DFT results

With r²SCAN, we obtain for hexagonal AlC₂PbSc₄ (P-6m2, no. 187) a B0 of 94 GPa.

With r²SCAN, we obtain for orthorhombic CoIr₂Mo (Cmcm, no. 63) a calculated electronic band gap of 0.00 eV.

With HSE, we obtain for Y2AuMg (Fm-3m) (on the lattice of Y2AuZn) a density of states N(E) averaged over approximately EF ± 0.2 eV of 0.546 states/eV per atom and an average Fermi velocity of 5.369 10⁵ m/s.

Calculations on CdGa4P4Se (Cm) with SevenNet-0 (machine-learned potential) yield a B0 of 66 GPa.

With DFT-LDA, we obtain for tetragonal MgSn₃ (P4/mmm, no. 123) a density of states N(E) averaged over approximately EF ± 0.4 eV of 0.475 states/eV per atom.

With r²SCAN, we obtain for rhombohedral ordered Cs₁.₅K₁.₅Sb (R-3m, no. 166) (cell parameters taken from Cs₃K₃As₂) a mean nearest-neighbour distance of 3.553 angstrom and a mean Sb-site bond distance (CN = 4) of 3.416 angstrom.

Calculations on Sc2In2P3F3 (C2) with GGA-PBEsol yield an average electron effective mass of 0.21 m0.

Calculations on tetragonal CoMoRu₃Ti₃ (P4mm, no. 99) (biaxially strained by +3% in the (100) plane) with DFT-LDA yield a total magnetic moment per atom of 0.14 μB/atom.

Calculations on rhombohedral Cd₂MgTe₇Zn₄ (R3m, no. 160) (biaxially strained by -0.75% in the (0001) plane) with GGA-PBEsol yield a harmonic average of the effective mass of holes over crystal directions of 0.236 m0, a strain energy of 1.025 meV atom⁻¹ and an average in-plane stress (tensile positive) of -0.634 GPa.

Calculations on tetragonal Co₆PtRh (P4/mmm, no. 123) with MACE-MPA-0 (machine-learned potential) yield an enthalpy of formation of 0.00 eV/atom.

With BLYP, we obtain for tetragonal CuNb₅ (P4/mmm, no. 123) a density of states N(E) averaged over approximately EF ± 0.2 eV of 0.997 states/eV per atom.

With HSE, we obtain for trigonal BaPd₂Sb₂Zr (P-3m1, no. 164) a calculated electronic band gap of 0.00 eV.

With optB88-vdW, we obtain for tetragonal Ru₈Si (I4/mmm, no. 139) (remark: doubtful: it includes the strain energy of another functional's geometry) an enthalpy of formation of 0.04 eV/atom.

With vdW-DF2, we obtain for monoclinic S₄SrTl₂Zn₂ (C2/m, no. 12) an average electron effective mass of 0.25 m0.

Calculations on tetragonal CuGa₂NiPd₄ (P4/mmm, no. 123) with PET-OMat-S (machine-learned potential) yield a lowest optical phonon frequency at Γ (imaginary shown as negative) of 10.63 cm^-1.

With EAM (force field), we obtain for tetragonal Co₂FeNi₉ (P4/mmm, no. 123) (under an applied pressure of 4 GPa) a B0 of 191 GPa.